At the r2SCAN meta-GGA level, Hf2Ti3S2 (space group #12) (remark: the magnetic order is undecided) shows a largest atomic moment of 0.21 μB, a magnetisation of 0.08 T, a size of the spin polarisation at Fermi level of 11 % and a lead of parallel spins over the best other order of 4 meV per magnetic atom.
According to r2SCAN meta-GGA, Zr3Ti2Ir3 (space group #193) has a volume of 18 Å³ per atom.
At the r2SCAN+rVV10 level, Li2Al2SeSCl4 (space group #5) shows a formation energy of -1.7 eV per atom.
At the HSE06 hybrid DFT level, Cs2Ba2U2O9 (space group #164) shows a calculated least direct gap of 3.74 eV.
At the DFT (PBE) level, Al3P3N8 (space group #166) shows a density of 3.99 g/cm³, an energy above competing phases of 156 meV/atom and a cohesive energy of 5.08 eV/atom.
According to r2SCAN meta-GGA, Te4O11F2 (space group #15) has a net magnetic moment of 0.0 μB per atom.
According to r2SCAN+rVV10, artroeite (PbAl(OH)2F3) has a formation energy of -2.5 eV per atom.
At the r2SCAN+rVV10 level, barium nickel tetrafluoride (space group #36) shows a density of 5.33 g/cm³, an energy above competing phases of 6 meV/atom and a cohesive energy of 5.06 eV/atom.